First-principles data

r²SCAN run on scheelite-type SrZnF₄, (112) face, terminated by F over 2 F finished: F surface-atom displacement along the outward normal, referenced to the slab center = 0.03 angstrom